Formula	System	Method	Sc-O Wiberg bond order (bond to the leaving group)	Intrinsic atomic orbital charge on the central Sc [e]	Intrinsic atomic orbital charge on the leaving O [e]	Sc-F Wiberg bond order (new bond)
first intermediate on the reaction path for Sc–O cleavage by HF₂⁻(aq) in Sc₂O₃ modeled as the ScCl₂(H₂O)-OSc(OH)₂(H₂O) cluster	3 further explicit waters, etchant at 1 mol/L, a path on which the metal first binds the new group; at this point: with the bond whole and a new group other than water on the metal	ωB97M-V/SMD//B3LYP-D4	0.46	1.18	-0.82	0.65